With rev-vdW-DF2, we obtain for SiCl$_{2}$I* → SiClI* + Cl* on the Si-terminated NiSi$_{2}$(111) surface a TS Cl···Si distance (bond cleavage) of 2.32 Å, a modulus of the imaginary harmonic frequency of the transition structure on a rigid slab of 78 cm⁻¹, a net Bader charge of the adsorbate at the transition state of -0.29 e and a zero-point vibrational energy correction to the forward reaction barrier of -0.03 eV.
Calculations on Ga on W's site in WO3 (P21/c) with DFT (r2SCAN) (remark: this charge state isn't settled) yield an on-site magnetic moment of Ga in the +2 charge state, integrated over the PAW sphere of 0.00 μ_B and an on-site magnetic moment of Ga in the 0 charge state, integrated over the PAW sphere of -0.01 μ_B.
Calculations on gaseous Co(OMe)2⁻ (anion of: dimethoxocobalt) with ωB97M-V//ωB97X-D3(BJ) yield a ground-state 2S + 1 value of 3.
With r²SCAN+rVV10, we obtain for a superlattice of alternating (111) layers of perovskite SrTiO$_{3}$ and CaHfO$_{3}$ (2 and 2 cation planes in turn, stress-free, space group R3) (remark: not checked against measurements) an effective coordination number of Ca of 5.9, a maximum calcium offset with respect to its site in the ideal structure of 0.47 Å, an average bond length at the Ti sites of 1.953 Å, a minimum Ti bond distance d$_{min}$ of 1.874 Å, an effective coordination number of Ti of 5.6 and a maximum titanium offset with respect to its site in the ideal structure of 0.15 Å.
Calculations on an N dangling bond (backed by two Si) with O in place of the N near the interface of nitrided SiO2 on Si(001) (a-SiO$_{2}$ side of interface 2, d = 2.0 Å) with DFT (r2SCAN) (remark: one site in one model; shallow levels aren't counted) yield a stable charge state throughout the Si band gap of 0.00 e.
With transition-state theory on rev-vdW-DF2//r²SCAN+rVV10, we obtain for the etch step *Hf + *NH2 + HCl(g) + H2O(g) → *Hf-Cl + H2O(g) + NH3(g) (HCl turning NH2 into NH3, with H2O as the proton's relay) on monoclinic HfO$_{2}$(001) after amination, with 3.8 bridging NH$_{2}$ and 3.8 bridging OH per nm² (1.06 nm² surface cell) (remark: not checked against measurements; a barrierless path may exist; a lower path may exist; the barrier may be largely the molecule's release from another site; the products lie above the transition state; the surface is metastable, as it has a lower form) a common logarithm of the elementary-step rate constant in s⁻¹ at 25 °C, referenced to the adsorbed state of 5.9, a common logarithm of the elementary-step rate constant in s⁻¹ at 250 °C, referenced to the adsorbed state of 8.7 and a common logarithm of the elementary-step rate constant in s⁻¹ at 600 °C, referenced to the adsorbed state of 10.1.
With HSE06 on r²SCAN geometries, we obtain for an O atom (bonded to 2 In and 1 Zn at 1.95 to 2.19 Å) in low-density a-InGaZnO$_{4}$ (ρ = 5.24 g/cm³) (quenched structure 1, no defects) (remark: such values missed their lab check; a learned potential made the glass) a NQCC C_Q for ¹⁷O of 5.05 MHz.
With ωB97X-D3(BJ), we obtain for gaseous ZrCl2(NMe2)2 (name: dichlorobis(dimethylamido)zirconium) a ∠N–Zr–N of 106 deg.
With DFT (r2SCAN), we obtain for a Ga atom (neighbours O at 1.80, 1.84 and 1.91 Å; H at 1.65 Å; nearest metal Zn at 3.15 Å; 1.65 Å from the defect) at an O vacancy holding one H (charge -1; as H on metal; the missing O was bonded to 2 In, 1 Ga and 1 Zn; nearest metals Ga at 2.0 Å, In at 2.2 Å, In at 2.2 Å, Zn at 2.3 Å and In at 3.4 Å) in amorphous InGaZnO_x (In/Ga/Zn molar ratio 5/1/3) (remark: not checked against measurements; a learned potential made the glass; it may ionize in a larger cell; metals trap two of the electrons, and in HSE06 such forms are almost never as stable as charge +1; without the cell's charged background, about 0.2 eV higher per unit of positive charge; with the core hole its sign may differ) a Ga 1s binding energy shift in the initial-state approximation, relative to the Ga mean in the pristine film of 0.05 eV and a ΔE$_{B}$(Ga 1s, initial state) with respect to the same site in the defect-free cell of -0.14 eV.
Calculations on the reaction SiH2I2 → SiH2I* + I* at a full inhibitor layer of aniline (bound by aniline → C6H6N* + ½ H2; 5.4 per nm²), less one molecule per cell, on clean (111) surface of copper (lateral cell area 1.48 nm², under 10 Pa of gas) with transition-state theory on rev-vdW-DF2//r²SCAN+rVV10 (remark: not checked against measurements; from a constrained structure, not a true saddle; the top may be a constrained point on the way into the layer; with estimated vibrations) yield a log10 of the rate constant from the adsorbed state in s⁻¹ at 400 °C of 8.4.
Calculations on H$_{3}$PO$_{4}$-mediated Si–N bond scission in the SiBN model cluster Si(OH)$_{3}$-NHBH$_{2}$ in water (adduct-free direct pathway, 1 M etchant, 3 added explicit waters) with ωB97M-V/SMD//B3LYP-D4 (remark: this method missed its lab check; the change with temperature is unreliable; ωB97M-V's Si-N barriers are far below those from measured etch rates) yield a maximum Gibbs energy rise from the reactants or any minimum to a later transition state at 80 °C of 110.6 kJ/mol, a log10 of the Eyring rate constant per bond (s⁻¹) at 80 °C and 1 M etchant of -3.5, a maximum Gibbs energy rise from the reactants or any minimum to a later transition state at 160 °C of 126.7 kJ/mol and a log10 of the Eyring rate constant per bond (s⁻¹) at 160 °C and 1 M etchant of -2.3.
Calculations on the reaction BH3* + F* → BH2* + HF* on Ir(211) with harmonic transition-state theory on r²SCAN+rVV10//rev-vdW-DF2 (remark: the same calculation in rev-vdW-DF2 missed its lab check on barriers; an earlier saddle may be higher) yield a log10 of the forward reaction rate per site in s⁻¹ at unit coverages and 200 °C of 6.0, a log10 of the forward reaction rate per site in s⁻¹ at unit coverages and 300 °C of 7.3, a log10 of the forward reaction rate per site in s⁻¹ at unit coverages and 400 °C of 8.3 and a base-10 logarithm of the per-site reverse rate constant in s⁻¹ at 300 °C and unit coverages of 7.4.
With r²SCAN+rVV10, we obtain for one H2 molecule in a-SiN:H ([H] = 20 at.%, cell composition Si$_{44}$N$_{62}$H$_{26}$) (guest at the saddle point in one glass model's migration bottleneck, inside a ring with 8 Si and 8 N members, centred 1.86 Å from the nearest atom before gas insertion, tightest contact H to N 1.91 Å) (remark: the glass is a bond-switching model) a total Bader charge of the molecule of -0.04 e, a molecular bond length of 0.743 Å, a maximum displacement d$_{max}$ of any glass atom of 0.41 Å and a strain energy E$_{strain}$ of the host glass of 0.26 eV.
Calculations on the etch step (*Si)SiF3 + HF(g) → *SiH + SiF4(g) (HF breaking the last Si-Si back bond; once the site has reacted with 2 F2) on F-terminated Si(111) with one F per top-layer Si atom (1.15 nm² surface cell) with rev-vdW-DF2//r²SCAN+rVV10 (remark: not checked against measurements; an adsorbed atom starts beneath the surface) yield an adsorption energy E$_{ads}$ prior to reaction, with negative values for exothermic adsorption of -0.17 eV, a reaction energy from the separated reactants to the separated products of -1.86 eV, a reaction energy with products still adsorbed, relative to the separated reactants of -2.12 eV and a product desorption energy of 0.26 eV.
Calculations on wurtzite-structure AlN with 16.7% of its cation sites occupied by Lu ((0001) thin film, in-plane biaxial strain +2%, one Al$_{40}$Lu$_{8}$N$_{48}$ quasirandom supercell, homogeneous ferroelectric switching along the path through the planar h-BN-like configuration) with r²SCAN+rVV10 yield a mean anion travel with respect to the cation sublattice of 1.046 Å and an average dynamical charge per anion along the switching path of -3.04 e.
Calculations on wurtzite-structure ZnO with 16.7% of its cation sites occupied by Mg ((0001) thin film, in-plane biaxial strain -3%, one Zn$_{40}$Mg$_{8}$O$_{48}$ quasirandom supercell, homogeneous ferroelectric switching along the path through the planar h-BN-like configuration) with DFT (r2SCAN) (remark: not checked against measurements) yield a ferroelectric switching energy barrier of 367.1 meV per formula unit and an energy of the switched state relative to the initial state, with the dopant sites unchanged of -0.1 meV per formula unit.
Calculations on the surface reaction CH$_{2}$NH(ad) → CH$_{2}$(ad) + NH(ad) on Si-terminated TiSi$_{2}$(021) (C49 phase, axis order a < c < b) with rev-vdW-DF2 (remark: this method missed its lab check; the surface itself rearranges) yield an energy barrier for the surface reaction from the adsorbed initial state of 0.76 eV.
With rev-vdW-DF2, we obtain for a 4-atom aluminum nucleus on the graphene surface (before reaction with the surface) (remark: the same calculation in r2SCAN+rVV10 missed its lab check) an energy of the heaped or upright form less the flat-lying form of 0.12 eV.
With DFT (r2SCAN), we obtain for N_O in amorphous In-Ga-Zn-O (In:Ga:Zn = 3:2:1) (charge +1, as N bonded to an O, with O bonded to Ga at 1.83 Å, In at 2.40 Å, and N bonded to Ga at 1.93 Å, Zn at 2.11 Å, In at 2.19 Å) (remark: a learned potential made the glass) an O–N bond length of 1.554 Å, a highest harmonic wavenumber of the defect with the host atoms frozen of 729 cm⁻¹, a net Bader charge of that oxygen atom of -0.91 e and a net Bader charge of that nitrogen atom of -0.89 e.
Calculations on O interstitial defect in amorphous In$_{2}$O$_{3}$ (charge 0, as a peroxide ion, with O bonded to In at 2.21 Å, In at 2.45 Å, In at 2.57 Å, and O bonded to In at 2.18 Å, In at 2.23 Å) with DFT (r2SCAN) (remark: a learned potential made the glass) yield an O–O bond length of 1.478 Å, a highest harmonic wavenumber of the defect with the host atoms frozen of 872 cm⁻¹ and a mean QTAIM charge of those O atoms of -0.71 e.
With RPBE//r²SCAN+rVV10, we obtain for the reaction MoO2Br2 → MoOBr2* + O* on clean (110) surface of molybdenum (1.12 nm² supercell) (remark: r2SCAN+rVV10 missed its lab check on barriers; a higher saddle may lie on the way; a structure isn't fully relaxed; an unconfirmed saddle) an E$_{TS}$ relative to the separated reactants of -2.90 eV.
Calculations on V_O defect in amorphous In-Ga-Zn oxide, In/Ga/Zn = 2/1/2 with HSE06 (relaxed in HSE06) (remark: a learned potential made the glass; not checked against measurements) yield a standard deviation over samples of the long-range migration barrier from the deepest site, charge +2 of 0.13 eV.
Calculations on an ordered monolayer of the amine C4H11N (R-NH2 → RNH2*, R = butyl) on bare Ru(0001) (4.54 molecules per nm², 2 per cell) with BEEF-vdW on rev-vdW-DF2 geometries (remark: this kind of calculation missed its lab check; such changes were mostly too negative) yield an overlayer-induced change in work function ΔW of -2.82 eV.
Calculations on a Si dangling bond (backed by two Ge and one Si) with added S near the interface of HfO2/SiO2 on Si0.75Ge0.25(001) strained to Si (0.6-Å depth in Si$_{0.75}$Ge$_{0.25}$ relative to interface 4, where the lower (001) face of Si$_{0.75}$Ge$_{0.25}$ meets SiO$_{2}$) with hybrid DFT (HSE06) (remark: one site in one model; the site was built around H, so may be tight; a lower structure may be missing; the passivant also bonds to other atoms; not checked against measurements) yield an E$_{bind}$ of S (isolated-atom reference, positive = stable against loss of the atom), same charge +1 with and without the atom of 3.32 eV, an E$_{bind}$ of S (isolated-atom reference, positive = stable against loss of the atom), same charge -1 with and without the atom of 3.78 eV, a binding energy with respect to free atomic sulfur (positive if favorable) for a Fermi level at the Si$_{0.75}$Ge$_{0.25}$ valence band edge of 3.28 eV, a binding energy relative to an isolated S atom with the Fermi level at midgap of Si$_{0.75}$Ge$_{0.25}$ (positive = bound) of 3.74 eV and a BE w.r.t. free S atom (positive = bound, E$_{F}$ at Si$_{0.75}$Ge$_{0.25}$ CB edge) of 3.78 eV.
With PBE0-D3(BJ), we obtain for the gas-phase reaction ZrCp(OiPr)3 → ZrCp(OiPr)2 + OiPr a Zr-O bond length to the leaving ligand in the reactant of 1.935 Å, a summed Wiberg-Mayer bond order to the departing ligand of 0.96, a reciprocal of the compliance constant of the bond that breaks of 322 N/m, a QTAIM charge of the leaving ligand in the reactant of -0.65 e and a non-ZPE-corrected dissociation energy to fragments in their unrelaxed geometries of 484 kJ/mol.
With r²SCAN + Landauer transport, we obtain for Cl at the Σ11 (113)[1-10] symmetric tilt grain boundary in fcc Rh (substituting for Rh, 2.78 solute atoms per nm²) (remark: this method missed its lab check on pure metals' clean boundaries) an additional specific resistance due to the solute of 0.133 fΩ m², an area-specific resistance of 0.327 fΩ m², a mean reflection coefficient for electrons of 43.6 % and a Landauer G/A of 1.333 ×10¹⁵ S/m².
Calculations on the reaction N-H* + Hf(NEtMe)4 → N-Hf(NEtMe)3* + HNEtMe (first ligand exchange) on β-Si$_{3}$N$_{4}$(0001) bearing 6.0 NH$_{2}$ groups and 6.0 NH groups per nm² (1.50 nm² surface cell) with ωB97M-V//r²SCAN+rVV10 (remark: r2SCAN+rVV10 missed its lab check on barriers; includes a rearrangement after desorption) yield an overall energy barrier including desorption (largest rise from any state to a later one) of 0.92 eV.
Calculations on interstitial H in alpha-Al2O3 (R-3c) (charge 0, spin 1/2, about S6 symmetry, nucleus: O with 4 Al at 1.86 to 1.97 Å, 4.64 Å from the atom with the most spin, mean of 6 alike) with r²SCAN on HSE06 geometries (remark: this charge is never the stable one; in a test radical the isotropic part was over 25% off the all-electron value) yield an isotropic ¹⁷O hyperfine constant A$_{iso}$ of -1.75 MHz and an anisotropic ¹⁷O hyperfine coupling constant b (A∥ = a + 2b) of -0.33 MHz.
With r²SCAN+rVV10//rev-vdW-DF2, we obtain for the conversion of Ta(NH$_{2}$)Br$_{2}$* + H* to Ta(NH$_{2}$)Br* + HBr* on the N termination of ε-TaN(10$\bar{1}$1) (remark: the same calculation in rev-vdW-DF2 missed its lab check; no saddle, and the path may rise further) a peak energy of the proposed reaction pathway with respect to the separately adsorbed reactants of 3.41 eV.
With ωB97M-V/SMD//B3LYP-D4 with no outer waters, we obtain for aqueous [Cr(C6H5N3)(H2O)5]³⁺ (octahedral, quartet, ligand bound by 1 ring N, protonated at ring N; ligand, in any protonation state: benzotriazole) a Cr charge in Knizia's intrinsic atomic orbital scheme of 1.59 e, an intrinsic atomic orbital charge on the benzotriazole ligand of 0.31 e, a mean q$_{IAO}$ per H₂O ligand of 0.22 e, a most positive H atomic charge (IAO) of 0.458 e and a N$_{α}$ − N$_{β}$ on Cr of 2.96.
Calculations on MoF6 adsorbed on a full inhibitor layer of acetic acid (bound by AcOH + OH* → C2H3O2* + H2O; 3.4 per nm²) on a-SiO$_{2}$ (4.1 OH/nm²) (lateral cell area 1.45 nm², under 10 Pa of gas) with transition-state theory on r²SCAN+rVV10 (remark: not checked against measurements; one patch of a glass that a learned potential made; the slab has a lower form; with estimated vibrations) yield a log10 of the equilibrium fractional coverage by the intact molecule at 400 °C, ignoring reactions of -10.9.
Calculations on the Si(GeH$_{3}$)$_{3}$-H + HO$_{2}$⁻ reaction (Si-H oxidation in water, cluster model of SiGe) (3 additional explicit water molecules, 1 M etchant, stepwise oxidation) with ωB97M-V/SMD//B3LYP-D4 (remark: this method missed its lab check; probably too high, as this functional overestimates saddles with a long O-O bond) yield a ΔG‡ component at 25 °C from the electronic energy in vacuum of -49.2 kJ/mol, a solvation contribution to the Gibbs free energy of activation (implicit solvent, 25 °C) of 91.8 kJ/mol, a ΔZPE‡ at 25 °C of -1.2 kJ/mol, a ΔH‡_thermal (25 °C, excl. ZPE) of 2.4 kJ/mol and a −TΔS‡ at 25 °C of 50.4 kJ/mol.